carbon substituted for silicon near the interface of SiO2 with the (11-20) face of 4H-SiC, at a depth of 2.0 Å in amorphous SiO2 from interface 2, with 1 C and 3 O nearest neighbors by TASK (remark: one site in one model; shallow levels aren't counted) -> most stable defect charge state at the valence-band edge of 4H-SiC 1 e, stable charge state for EF at the 4H-SiC conduction band minimum -2 e